| Compound | Case | Theory | Remark | Result |
|---|---|---|---|---|
| isolated neutral Sc–Tl atom pair | lowest electronic state found, relative to the separated-atom limit | scalar-relativistic CCSD(T) | not checked against measurements; lacks spin-orbit coupling, which matters here | interatomic potential at 1.1 Å 122.7 eV; interatomic potential at 1.2 Å 83.42 eV; interatomic potential at 1.3 Å 57.31 eV; interatomic potential at 1.4 Å 39.65 eV; interatomic potential at 1.5 Å 27.61 eV; interatomic potential at 1.6 Å 19.25 eV |
| isolated neutral Cr–Zn atom pair | lowest electronic state found, relative to the separated-atom limit | scalar-relativistic PBE0 | not checked against measurements | interatomic potential at 1.2 Å 37.99 eV; interatomic potential at 1.3 Å 25.65 eV; interatomic potential at 1.4 Å 17.15 eV; interatomic potential at 1.5 Å 11.55 eV; interatomic potential at 1.6 Å 7.779 eV; interatomic potential at 1.8 Å 3.399 eV |
| isolated neutral Ti–Ag atom pair | lowest electronic state found, relative to the separated-atom limit | scalar-relativistic MP2 | not checked against measurements | interatomic potential at 2.4 Å -1.144 eV |
| isolated neutral He–Ru atom pair | lowest electronic state found, relative to the separated-atom limit | scalar-relativistic ωB97M-V | not checked against measurements | interatomic potential at 1.3 Å 3.333 eV; interatomic potential at 1.4 Å 2.031 eV; interatomic potential at 1.5 Å 1.295 eV; interatomic potential at 1.6 Å 0.898 eV; interatomic potential at 1.8 Å 0.672 eV; interatomic potential at 2 Å 0.427 eV |
| isolated neutral Zn–Ta atom pair | lowest electronic state found, relative to the separated-atom limit | scalar-relativistic MP2 | not checked against measurements; lacks spin-orbit coupling, which matters here | interatomic potential at 1.6 Å 11.73 eV; interatomic potential at 1.8 Å 5.216 eV; interatomic potential at 2 Å 2.185 eV; interatomic potential at 2.2 Å 0.693 eV; interatomic potential at 2.4 Å 0.125 eV; interatomic potential at 2.6 Å -0.052 eV |
| isolated neutral F–Te atom pair | lowest electronic state found, relative to the separated-atom limit | scalar-relativistic Hartree-Fock | not checked against measurements | interatomic potential at 1.8 Å -1.460 eV |
| an isolated pair of neutral Cd and Os atoms | lowest electronic state found, relative to the separate atoms | scalar-relativistic CCSD(T) | not checked against measurements; lacks spin-orbit coupling, which matters here | interatomic potential at 1.8 Å 10.00 eV; interatomic potential at 2 Å 4.021 eV; interatomic potential at 2.2 Å 1.277 eV; interatomic potential at 2.4 Å 0.212 eV; interatomic potential at 2.6 Å -0.075 eV |
| isolated neutral Na–Rh atom pair | lowest electronic state found, relative to the separated-atom limit | scalar-relativistic r2SCAN | not checked against measurements | interatomic potential at 0.5 Å 968.4 eV; interatomic potential at 0.6 Å 538.9 eV; interatomic potential at 0.7 Å 320.1 eV; interatomic potential at 0.8 Å 199.9 eV; interatomic potential at 0.9 Å 127.5 eV; interatomic potential at 1 Å 81.23 eV |
| an isolated pair of neutral Be and Sn atoms | lowest electronic state found, relative to the separate atoms | scalar-relativistic Hartree-Fock | not checked against measurements | interatomic potential at 0.9 Å 66.75 eV; interatomic potential at 1 Å 44.50 eV; interatomic potential at 1.1 Å 30.62 eV; interatomic potential at 1.2 Å 21.52 eV; interatomic potential at 1.3 Å 15.30 eV; interatomic potential at 1.4 Å 10.91 eV |
| isolated neutral Fe–Cu atom pair | lowest electronic state found, relative to the separated-atom limit | scalar-relativistic CCSD(T) | not checked against measurements | interatomic potential at 0.6 Å 615.8 eV; interatomic potential at 0.7 Å 347.1 eV; interatomic potential at 0.8 Å 207.1 eV; interatomic potential at 0.9 Å 127.0 eV; interatomic potential at 1.1 Å 47.99 eV; interatomic potential at 1.2 Å 30.24 eV |
| isolated neutral W–Au atom pair | lowest electronic state found, relative to the separated-atom limit | scalar-relativistic ωB97M-V | not checked against measurements; lacks spin-orbit coupling, which matters here | interatomic potential at 1.8 Å 6.719 eV; interatomic potential at 2 Å 1.080 eV; interatomic potential at 2.2 Å -1.284 eV; interatomic potential at 2.4 Å -2.115 eV |
| isolated neutral Cu–Se atom pair | lowest electronic state found, relative to the separated-atom limit | scalar-relativistic PBE0 | not checked against measurements | interatomic potential at 2 Å -2.418 eV |
| isolated neutral B–Rb atom pair | lowest electronic state found, relative to the separated-atom limit | scalar-relativistic LDA | not checked against measurements | interatomic potential at 1.5 Å 5.261 eV; interatomic potential at 1.6 Å 3.463 eV; interatomic potential at 1.8 Å 1.215 eV; interatomic potential at 2 Å -0.041 eV; interatomic potential at 2.2 Å -0.717 eV; interatomic potential at 2.4 Å -1.019 eV |
| isolated neutral Sc–Ru atom pair | lowest electronic state found, relative to the separated-atom limit | scalar-relativistic CCSD(T) | not checked against measurements; less sure, as one determinant describes the pair poorly | interatomic potential at 1.5 Å 2.566 eV; interatomic potential at 1.6 Å -0.737 eV; interatomic potential at 1.8 Å -2.962 eV |
| isolated neutral P–Cd atom pair | lowest electronic state found, relative to the separated-atom limit | scalar-relativistic PBE0 | not checked against measurements | interatomic potential at 0.25 Å 7748.1 eV; interatomic potential at 0.3 Å 5151.7 eV; interatomic potential at 0.35 Å 3581.2 eV; interatomic potential at 0.4 Å 2513.5 eV; interatomic potential at 0.45 Å 1804.8 eV; interatomic potential at 0.5 Å 1330.4 eV |
| isolated neutral H–Pt atom pair | lowest electronic state found, relative to the separated-atom limit | scalar-relativistic ωB97M-V | not checked against measurements; lacks spin-orbit coupling, which matters here | interatomic potential at 0.45 Å 180.8 eV; interatomic potential at 0.5 Å 131.2 eV; interatomic potential at 0.6 Å 70.81 eV; interatomic potential at 0.7 Å 38.76 eV; interatomic potential at 0.8 Å 20.84 eV; interatomic potential at 0.9 Å 10.44 eV |
| isolated neutral Si–La atom pair | lowest electronic state found, relative to the separated-atom limit | scalar-relativistic ωB97M-V | not checked against measurements | interatomic potential at 1.2 Å 69.57 eV; interatomic potential at 1.3 Å 46.39 eV; interatomic potential at 1.4 Å 30.26 eV; interatomic potential at 1.5 Å 19.08 eV; interatomic potential at 1.6 Å 11.53 eV; interatomic potential at 1.8 Å 3.016 eV |
| isolated neutral Ti–Rh atom pair | lowest electronic state found, relative to the separated-atom limit | scalar-relativistic PBE0 | not checked against measurements | interatomic potential at 0.25 Å 10171.9 eV; interatomic potential at 0.3 Å 6733.2 eV; interatomic potential at 0.35 Å 4506.3 eV; interatomic potential at 0.4 Å 3144.9 eV; interatomic potential at 0.45 Å 2262.6 eV; interatomic potential at 0.5 Å 1665.3 eV |
| isolated neutral Au–Tl atom pair | lowest electronic state found, relative to the separated-atom limit | scalar-relativistic CCSD(T) | not checked against measurements | interatomic potential at 0.45 Å 8306.9 eV; interatomic potential at 0.9 Å 623.6 eV; interatomic potential at 1 Å 394.0 eV; interatomic potential at 1.1 Å 254.3 eV |
| isolated neutral Mn–Ni atom pair | lowest electronic state found, relative to the separated-atom limit | scalar-relativistic r2SCAN | not checked against measurements | interatomic potential at 2 Å -1.508 eV |
| isolated neutral Br–Ir atom pair | lowest electronic state found, relative to the separated-atom limit | scalar-relativistic r2SCAN | not checked against measurements; lacks spin-orbit coupling, which matters here | interatomic potential at 1.8 Å 0.751 eV; interatomic potential at 2 Å -2.297 eV; interatomic potential at 2.2 Å -3.255 eV |
| isolated neutral Y–W atom pair | lowest electronic state found, relative to the separated-atom limit | scalar-relativistic MP2 | not checked against measurements; lacks spin-orbit coupling, which matters here; far from CCSD(T), as second order isn't enough | interatomic potential at 1.5 Å 17.27 eV; interatomic potential at 1.6 Å 8.842 eV |
| isolated neutral Rb–Re atom pair | lowest electronic state found, relative to the separated-atom limit | scalar-relativistic MP2 | not checked against measurements; lacks spin-orbit coupling, which matters here | interatomic potential at 1.1 Å 144.7 eV; interatomic potential at 1.2 Å 93.36 eV; interatomic potential at 1.3 Å 61.12 eV; interatomic potential at 1.4 Å 40.47 eV; interatomic potential at 1.5 Å 26.89 eV; interatomic potential at 1.6 Å 17.74 eV |
| isolated neutral P–Ti atom pair | lowest electronic state found, relative to the separated-atom limit | scalar-relativistic MP2 | not checked against measurements | interatomic potential at 0.45 Å 981.0 eV; interatomic potential at 0.5 Å 733.6 eV; interatomic potential at 0.6 Å 441.6 eV; interatomic potential at 0.7 Å 284.4 eV; interatomic potential at 0.8 Å 182.7 eV; interatomic potential at 0.9 Å 113.2 eV |